DFT results

r²SCAN on r²SCAN+rVV10 geometries gives a surface Ga atom (bonded to 3 N, and to C of the adsorbate; 0.1 Å above the adsorbate-free surface's top heavy atom) beside intact adsorbed AlEt3 on clean GaN(10-10) surface (areal coverage of 1.01 per square nanometer) (remark: at best metastable, as a reacted form is lower) an atoms-in-molecules (AIM) charge on Ga in the ground state of 1.54 e and a Bader atomic charge q(Ga) in the core-hole final state, hole charge counted of 1.81 e.

DFT-r2SCAN gives amorphous Ru70Ta30 with one Ru atom replaced by Ga (site average) (remark: a learned potential made the glass) a Q_B(Ga) of 0.10 e, a Bader atomic volume of Ga of 12.4 Å^3, a local magnetic moment of Ga of 0 μ_B and a d_min(Ga–X), X = any neighbouring atom of 2.50 Å.

r²SCAN on r²SCAN+rVV10 geometries gives a surface Ga atom (bonded to 3 O, and to N of the adsorbate; 1.5 Å below the adsorbate-free surface's top heavy atom) beside the adsorbed product of the step O-SnMe(NMe2)2* + H2O → O-SnMe(NMe2)(OH)* + HNMe2 (earlier: SnMe(NMe2)3 binds at O-H and loses NMe2 as HNMe2) on a-InGaZnO4 functionalized with OH at 6.9 groups/nm² (areal coverage of 0.86 per square nanometer) (remark: one small patch, and a learned potential made the glass; the surface is metastable, as it has a lower form; the product may have lower forms) an atoms-in-molecules (AIM) charge on Ga in the ground state of 1.84 e and a Bader atomic charge q(Ga) in the core-hole final state, hole charge counted of 2.21 e.

r²SCAN+rVV10 gives one Ga atom on a free-standing 1H-MoTe2 monolayer with a top-bottom Te vacancy pair at the closest possible separation (at its adsorption site) a Q_B(Ga) of 0.24 e, a Hirshfeld atomic spin moment, Ga of 0.03 μ_B, a total magnetisation of 1 μ_B and a distance of closest approach between Ga and Mo atoms of 2.96 Å.

DFT-r2SCAN gives an excess Ga atom in non-crystalline Ta39Al14N47 (atom relaxed after insertion at the largest voids, unweighted mean over sites) (remark: a learned potential made the glass) a Bader charge of Ga at the transition state of the easiest hop of 0.13 e, a Bader volume of Ga at the saddle point of the lowest-barrier hop of 15.5 Å^3, a Ga magnetic moment at the saddle point of the easiest hop of 0 μ_B and a NN distance of Ga (saddle point, lowest-barrier hop) of 2.10 Å.

DFT-r2SCAN predicts that silver incorporated on the gallium sublattice (AgGa) in CuAu-I ordered In0.5Ga0.5As (In and Ga in alternate (001) planes (the real alloy is mostly random), charge -2, atom: Ga with 4 As at 2.41 to 2.50 Å, 4.2 Å from the defect) has a QTAIM atomic charge of Ga in the ground state of 0.67 e and a defect-induced change in the Bader charge on gallium of -0.01 e.

DFT-r2SCAN predicts that the gallium-lanthanum pair (GaHf–LaZr) in ordered Hf0.5Zr0.5O2 (Pc, no. 7) (polar orthorhombic phase, Hf and Zr in alternate (001) planes, charge -2, atom: Ga with 6 O at 1.88 to 2.44 Å, part of the defect) has a QTAIM atomic charge of Ga in the ground state of 1.97 e.

DFT-r2SCAN gives vacancy-mediated migration of gallium in ZrB2 (P6/mmm, no. 191) (substitutional on the Zr site, paired with V_Zr) a net atomic charge of Ga from Bader analysis, lowest-energy state of 0.61 e, a local magnetic moment on Ga in the most stable configuration of 0 μ_B, a defect relaxation volume in the ground state of -2.1 Å^3 and a shortest Ga-B distance in the lowest-energy state of 2.07 Å.

DFT-r2SCAN gives lead incorporated on the gallium sublattice (PbGa) in monoclinic Ga2O3 (charge -1, on the Ga site with 6 O at 1.94 to 2.07 Å, atom: Ga with 6 O at 1.90 to 2.05 Å, 3.1 Å from the defect) a QTAIM atomic charge of Ga in the ground state of 1.99 e and a defect-induced change in the Bader charge on gallium of -0.01 e.

r²SCAN on r²SCAN+rVV10 geometries gives a surface Ga atom (bonded to 3 As, and to Cl of the adsorbate; 0.4 Å below the adsorbate-free surface's top heavy atom) beside intact adsorbed AlMe2Cl on clean GaAs(110) surface (areal coverage of 0.74 per square nanometer) an atoms-in-molecules (AIM) charge on Ga in the ground state of 0.80 e and a Bader atomic charge q(Ga) in the core-hole final state, hole charge counted of 0.76 e.